Simulation summary

r2SCAN gives the (110) face of CoIrP [F-43m] (CoIrP termination above CoIrP) a direction-averaged surface stress (tensile positive) of 3.1 N/m.

r2SCAN with HSE06 band edges gives a v_O center in tetragonal scheelite bismuth vanadium tetraoxide (remark: further charges may be stable) an E_ZPL (hole capture, initial charge +1) of 2.49 eV, a lattice relaxation energy for hole capture by the +1 charge state of 0.90 eV, a ⟨ħω⟩ (h⁺ capture, initial q = +1) of 74 meV, a S (Huang–Rhys, lower bound) for h⁺ capture at q = +1 of 12.2, a classical activation energy for non-radiative capture of a hole by the defect with charge +1 of 0.70 eV and a photoluminescence peak energy for radiative recombination of a valence-band hole with the defect in charge state +1 of 1.59 eV.

r2SCAN predicts that the (010) surface of TiNb2C3 [C2/m] (ending in TiNbC2 over Nb2C2) has a direction-averaged surface stress (tensile positive) of 0.6 N/m.

HSE06 gives the (110) face of magnesium manganese(III) oxide (MgMn2O4) [Cm] (a half-occupied layer of Mn termination above Mn and 4 O, from the bulk band edges) an electron affinity of 2.03 eV.

r2SCAN with HSE06 band edges gives a Si_Ga center in α-gallium sesquioxide [R-3c] (remark: further charges may be stable) a donor level (+1/0) above Ev of 4.60 eV and a donor ionization energy (+1/0) of 0.02 eV. As measured, Ga2O3 (β, C2/m) has a defect level below the conduction band of 31 meV (single crystal, for Si, donor, Si concentration 1.4e17 cm-3, temperature-dependent Hall effect) and a defect level below the conduction band of 28 meV (for Si, shallow donor, neutral state of negative-U donor; Si assignment proposed, EPR temperature dependence).

r2SCAN with HSE06 band edges predicts that a Nd_Zr center in Hf3O8Zr [P1] has a non-4f unpaired-electron count for net charge +1 of 0.00, a non-4f unpaired-electron count for net charge 0 of 1 and a non-4f unpaired-electron count for net charge -1 of 0.00.

r2SCAN+U predicts that the (100) surface of K2V3O8 [P4bm] (ending in K over O and VO, from the bulk band edges) has an electron affinity of 3.57 eV.

r2SCAN predicts that the (10-10) surface of La9Al3O2 [P-3m1] (ending in 2 La over LaAlO, 2 La and LaAlO) has a vacuum work function of 2.75 eV.